Computed values

crystal  space group  system  method  result
Sr3ZrAl2O9  P-3m1  Sn substituting for Al, 1 in 4  r²SCAN+SOC  electronic density of states near the Fermi level (within about 0.4 eV) 0.500 states/eV per atom
Cs2SnCl3Br  I4mm  (100) surface, 8.2 Å film  HISS+SOC  calculated minimum vertical band gap 3.057 eV